First-principles data

tetragonal EuBi₂ (I4₁/amd, no. 141) was studied in r²SCAN+rVV10 (remark: metallic, and in good metals electrons carry most of the heat), where its bulk over shear modulus equals 1.84, its longitudinal sound speed equals 2.75 km/s, its transverse sound speed equals 1.54 km/s, its mean sound speed equals 1.72 km/s, its Debye temperature equals 162 K and its minimum lattice thermal conductivity equals 0.33 W/(m K).
cubic Co₅MnSe₈ (F-43m, no. 216) was studied in DFT (r2SCAN), where its bulk over shear modulus equals 2.02, its longitudinal sound speed equals 4.80 km/s, its transverse sound speed equals 2.62 km/s, its mean sound speed equals 2.92 km/s, its Debye temperature equals 330 K and its minimum lattice thermal conductivity equals 0.80 W/(m K).
Within DFT (r2SCAN), tetragonal Sc₂CuAg (P4/mmm, no. 123) (remark: metallic, and in good metals electrons carry most of the heat) is found to have a bulk over shear modulus of 2.43, a longitudinal sound speed of 4.92 km/s, a transverse sound speed of 2.53 km/s, a mean sound speed of 2.84 km/s, a Debye temperature of 320 K and a minimum lattice thermal conductivity of 0.80 W/(m K).
orthorhombic Y₄PtAu₃ (Pmm2, no. 25) was studied in DFT (r2SCAN) (remark: metallic, and in good metals electrons carry most of the heat), where its bulk over shear modulus equals 3.74, its longitudinal sound speed equals 3.55 km/s, its transverse sound speed equals 1.58 km/s, its mean sound speed equals 1.78 km/s, its Debye temperature equals 185 K and its minimum lattice thermal conductivity equals 0.46 W/(m K).